With r2SCAN on r2SCAN+rVV10 geometries, we obtain for a C atom (bonded to 2 H, O and C; one of 3 alike) of intact adsorbed (3-aminopropyl)triethoxysilane on a-Al$_2$O$_3$ (7.2 OH/nm²) (0.45 nm⁻² coverage) (remark: one small patch, and a learned potential made the glass; the surface is metastable, as it has a lower form) a ground-state partial charge on C from Bader analysis of 0.46 e, a Bader charge on C in the core-hole state, including the charge of the hole of -0.60 e, a change in adsorbate Bader electron population from the ground state to the core-hole state (overestimates electron transfer) of 0.07 and a spread of the C 1s initial-state shifts across like atoms (highest minus lowest) of 0.35 eV.
Calculations on the gas-phase conversion of Zr(CH$_3$O)$_3$Cl to Zr(CH$_3$O)$_4$ via protonolysis by CH$_3$OH with release of HCl with ωB97X-D3(BJ) yield a ΔS$_{rxn}$ at 298 K and 1 bar of -16.4 J/(mol K) and a ΔZPE of reaction of -13.1 kJ mol⁻¹.
Calculations on P hopping between interstitial positions in Pd (palladium) (space group Fm$\bar{3}$m) (in 1 bar PH$_3$ + 1 bar H$_2$, dilute limit assumed, compound phases excluded) with PBEsol + harmonic transition-state theory on rescaled r2SCAN geometries and vibrations (remark: not checked against measurements; run without spin, though r2SCAN would give the crystal moments; beyond the dilute limit, so only a formal value) yield a base-10 logarithm of the permeability in atoms per meter per second at 100 °C of 19.3, a base-10 logarithm of the permeability in atoms per meter per second at 400 °C of 21.2 and a base-10 logarithm of the permeability in atoms per meter per second at 800 °C of 22.2.
Calculations on a C atom (in a molecule with no bond to the surface; bonded to 3 H and N) of intact adsorbed MeNHNH2 on (101) surface of α-cristobalite SiO$_2$ with a single-silanol density of 4.9 nm⁻² (0.61 nm⁻² coverage) with r2SCAN+rVV10 yield a smallest bonded C–H distance of 1.09 Å, a length of the longest carbon–hydrogen bond of 1.10 Å, a C-N bond distance of 1.46 Å and a height above the topmost non-hydrogen atom of the adsorbate-free surface of 2.0 Å.